Simulation summary

With DFT-LDA, we obtain for Cu$_2$InAlO$_4$ [P2/m, monoclinic] a formation energy of -1.79 eV/atom. With DFT (PBE), we obtain for orthorhombic Co$_2$Si a formation energy of -0.44 eV/atom. Experimentally, Co2Si (Pnma) has a formation enthalpy of -27.6 kcal/mol, or -0.399 eV/atom (298 K, listed as formation energy). Calculations on TiNbC [P3m1, trigonal] with DFT (PBEsol) yield a formation energy of -0.60 eV/atom. Calculations on PbSi$_2$Ge$_3$ [Imm2, orthorhombic] with DFT (PBEsol) yield a formation energy of 0.14 eV/atom. Calculations on MoP$_2$ [Cmc2$_1$, orthorhombic] with r²SCAN+rVV10 (remark: doubtful: it includes the strain energy of another functional's geometry) yield a formation energy of -0.58 eV/atom. Calculations on tetragonal Na4Ag4SeSTe2 [No. 107] with r2SCAN meta-GGA (remark: doubtful: it includes the strain energy of another functional's geometry) yield a formation energy of -0.68 eV/atom. With PET-MAD-S 1.6 (machine-learned potential), we obtain for Zr$_3$Ge$_3$N$_8$ [R$\bar{3}$m, rhombohedral] a formation energy of -0.75 eV/atom. Calculations on CdAu$_3$P$_6$ [C2, monoclinic] with PBE+D3 (remark: doubtful: it includes the strain energy of another functional's geometry) yield a formation energy of -0.12 eV/atom.